Calculated properties

Po2Bi2S, sheet, 2L, parallel orientation, Po eclipsing Po by PET-MAD-S 1.6+D3(BJ) (machine-learned potential) -> bilayer binding energy 0.201 J/m^2